Computed values

Q: What does HSE06 hybrid DFT give for Mg2Sc2Ir4B (I4/mmm)?
A: The near-Fermi-level density of states (DOS, window half-width ≈ 0.4 eV) is 0.189 states/eV per atom.

Q: What does HSE06 hybrid DFT give for Ag substituting for Pb (site 1 of 2) in Pb7SnS8 (I4/mmm) (1 in 14) (remark: doubtful: it includes the strain energy of another functional's geometry)?
A: The substitution energy E_sub is 1.3 eV.

Q: What does r2SCAN+D3(BJ)-ATM+SOC give for a sheet of Pt2STe3 (C2/m) (1L)?
A: The theoretical energy gap is 0.3 eV.

Q: What does AM05 give for Ti substituting for Fe (site 2 of 2) in FeSi2 (Cmce) (1 in 8) (remark: doubtful: it includes the strain energy of another functional's geometry)?
A: The substitution energy E_sub is 2.3 eV.